First-principles data

## Wadsley–Roth Nb12WO33
r2SCAN results
bulk modulus B0: 170 GPa

## BiInSeS2 (P21/m)
r2SCAN+rVV10 results
bulk modulus B0: 36 GPa

## Ba2SrWO6 (No. 225)
r2SCAN results
bulk modulus B0: 116 GPa

## dhcp cobalt (No. 194)
r2SCAN results
bulk modulus B0: 223 GPa
experiment: Co (hcp, P63/mmc): bulk modulus = 191.4 GPa

## SrY3In4 (No. 123)
r2SCAN results
bulk modulus B0: 53 GPa

## ZnInMoO4 (No. 74)
r2SCAN+U results
bulk modulus B0: 162 GPa

## MoNi5Cu2 (No. 139)
r2SCAN results
bulk modulus B0: 216 GPa

## Hf6MoPt (No. 139)
r2SCAN results
bulk modulus B0: 129 GPa